Simulation summary

crystal & space group & case & theory & result \\
\hline
Pb3P4 & P-43m & - & r2SCAN & isotropic shear modulus μ (Hill approximation) 20.58 GPa; polycrystalline Young's modulus (Hill) 51.64 GPa; elastic stiffness constant C11 54.14 GPa; elastic stiffness constant C12 25.59 GPa; elastic stiffness constant C44 26.29 GPa \\
RbKBaSrCl6 & R3 & - & PBEsol & electron band mass 0.45 m_0 \\
In2Al2N3Sb & Pm & -1.5% biaxial strain parallel to (100) & r2SCAN & lowest zone-center optical phonon frequency (negative if imaginary) 70.54 cm^-1 \\
Ru3ZnSiGe & I4/mmm & - & OFR2 & D(E) averaged from about 0.4 eV below to about 0.4 eV above E_F 0.612 states/eV per atom \\